Simulation summary

When a sheet of InGaS2 (-0.5% biaxial strain in its plane) is calculated with PBEsol (remark: without LO-TO splitting), the top optical phonon is 337 cm⁻¹.
We ran LDA on Mo2S3Te (P-6m2) (+1% isotropic strain within the (0001) plane) and found that its energy relative to the unstrained cell is 3.112 meV/atom and its mean in-plane stress, positive in tension is 2.627 GPa.
We ran PBE on Co2GeSi (P21) (+3% uniaxial strain along [100]) and found that its energy relative to the unstrained cell is 6.176 meV/atom and its uniaxial stress, positive in tension is 5.491 GPa.
We ran PET-OMat-S (machine-learned potential) on In2CuP (Cmcm) and found that its energy of formation is 0.02 eV per atom.